Calculated properties

the reactant complex of the gas-phase reaction HfCp2Cl2 + Si(OH)(NH2)3 → Hf(OSi(NH2)3)Cp2Cl + HCl (singlet; second reactant: a molecular model of a silanol on nitride; surface modeled: silicon nitride) was studied in r2SCAN-D4//ωB97X-D3(BJ) (remark: not checked against measurements), where its enthalpy at 298 K relative to the separated reactants equals -33.2 kJ/mol. Within PBE0-D3(BJ)//ωB97X-D3(BJ), the initial complex formed between SiH₂Cl₂ and SiH₂ in the gas phase en route to the insertion product SiH₂ClSiH₂Cl (in the singlet electronic state) (remark: not checked against measurements) is found to have an enthalpy at 298 K relative to the separated reactants of -102.4 kJ/mol. Within PW6B95-D3(BJ)//ωB97X-D3(BJ), the reactant complex of the gas-phase oxidative addition RhCp + HI → RhHCpI (triplet spin state) (remark: not checked against measurements) is found to have an enthalpy at 298 K relative to the separated reactants of -76.4 kJ/mol. an intermediate of the gas-phase ligand exchange WOCl4 + AlH(CH3)2 → WH(O)Cl3 + Al(CH3)2Cl (singlet, with both the old and the new bonds) was studied in r2SCAN-D4//ωB97X-D3(BJ) (ωB97X-V for some structures) (remark: not checked against measurements), where its enthalpy at 298 K relative to the separated reactants equals -99.0 kJ/mol.